Calculated properties

1. U₂O₂Te (I4/mmm, #139): DFT (r2SCAN) (remark: doubtful) N(E) within ~0.2 eV of EF 0.620 states/eV per atom, degree of spin polarisation around EF 99.90 %
2. Ru₅TaSi₄ (P4/mmm, #123): DFT-PBEsol (remark: doubtful) N(E) within ~0.2 eV of EF 0.332 states/eV per atom